AlN, Hf on the Al site next to S on the N site (Hf_Al–S_N), charge 0, spin 1, about C3v symmetry, nucleus: Al with 4 N at 1.89 to 1.93 Å, 4.39 Å from the atom with the most spin by HSE06 hybrid DFT (remark: the isotropic part lacks core polarization) -> a_iso(²⁷Al) -2.08 MHz, ²⁷Al dipolar hyperfine coupling b (A∥ = a_iso + 2b) -0.12 MHz
corundum (Al2O3), interstitial Ir atom (Ir_i), charge -2, spin 1/2, about C1 symmetry, nucleus: Al with 4 O at 1.78 to 1.92 Å and 1 Ir at 2.21 Å, 2.21 Å from the atom with the most spin by DD-PBE0 on HSE06 geometries (remark: a lower, rearranged state exists; the isotropic part lacks core polarization) -> a_iso(²⁷Al) -17.3 MHz, ²⁷Al dipolar hyperfine coupling b (A∥ = a_iso + 2b) 0.71 MHz